Simulation summary

According to PBEsol on rescaled r2SCAN geometries, Cl trapped at a vacancy of Si in Pd2Si [P-62m] (the lowest of the inequivalent Si sites) (remark: not checked against measurements) has a log₁₀(N_vac/N_host) for a trapped Cl fraction of 0.5 at T = 100 °C of -38.3, a log₁₀(N_vac/N_host) for a trapped Cl fraction of 0.5 at T = 400 °C of -21.5 and a log₁₀(N_vac/N_host) for a trapped Cl fraction of 0.5 at T = 800 °C of -13.7. According to r²SCAN, the V_Nb–Cl complex in trigonal niobium subnitride [P-31m, No. 162] (remark: not checked against measurements; the lowest interstitial has a host atom off its site, which may take a high barrier to reach; in the undisturbed crystal it would dissolve less, bind to vacancies more strongly and perhaps move faster) has a log₁₀(N_vac/N_host) for a trapped Cl fraction of 0.5 at T = 100 °C of -51.8, a log₁₀(N_vac/N_host) for a trapped Cl fraction of 0.5 at T = 400 °C of -28.9 and a log₁₀(N_vac/N_host) for a trapped Cl fraction of 0.5 at T = 800 °C of -18.3. At the RPBE on rescaled r2SCAN geometries level, the V_Ti–Cl complex in hexagonal titanium diboride [P6/mmm, No. 191] (remark: not checked against measurements) shows a log₁₀(N_vac/N_host) for a trapped Cl fraction of 0.5 at T = 100 °C of -89.9, a log₁₀(N_vac/N_host) for a trapped Cl fraction of 0.5 at T = 400 °C of -50.5 and a log₁₀(N_vac/N_host) for a trapped Cl fraction of 0.5 at T = 800 °C of -32.2. According to r²SCAN, the V_Mo–Cl complex in orthorhombic molybdenum mononitride [Pnma, No. 62] (remark: not checked against measurements; the small cell strains the interstitial, raising its energy) has a log₁₀(N_vac/N_host) for a trapped Cl fraction of 0.5 at T = 100 °C of -29.1, a log₁₀(N_vac/N_host) for a trapped Cl fraction of 0.5 at T = 400 °C of -16.3 and a log₁₀(N_vac/N_host) for a trapped Cl fraction of 0.5 at T = 800 °C of -10.4. At the RPBE on rescaled r2SCAN geometries level, Cl trapped at a vacancy of Si in MoSi2 [I4/mmm] (remark: not checked against measurements) shows a log₁₀(N_vac/N_host) for a trapped Cl fraction of 0.5 at T = 100 °C of -86.3, a log₁₀(N_vac/N_host) for a trapped Cl fraction of 0.5 at T = 400 °C of -48.0 and a log₁₀(N_vac/N_host) for a trapped Cl fraction of 0.5 at T = 800 °C of -30.1. According to r²SCAN, the bound vacancy–chlorine pair in hexagonal hafnium metal [P63/mmc, No. 194] (remark: not checked against measurements) has a log₁₀(N_vac/N_host) for a trapped Cl fraction of 0.5 at T = 100 °C of -16.4, a log₁₀(N_vac/N_host) for a trapped Cl fraction of 0.5 at T = 400 °C of -9.6 and a log₁₀(N_vac/N_host) for a trapped Cl fraction of 0.5 at T = 800 °C of -6.5. At the r²SCAN level, the V_N–Cl complex in hexagonal niobium(III) nitride [P-6m2, No. 187] (remark: not checked against measurements; the small cell strains the interstitial, raising its energy) shows a log₁₀(N_vac/N_host) for a trapped Cl fraction of 0.5 at T = 100 °C of -111.5, a log₁₀(N_vac/N_host) for a trapped Cl fraction of 0.5 at T = 400 °C of -61.6 and a log₁₀(N_vac/N_host) for a trapped Cl fraction of 0.5 at T = 800 °C of -38.4.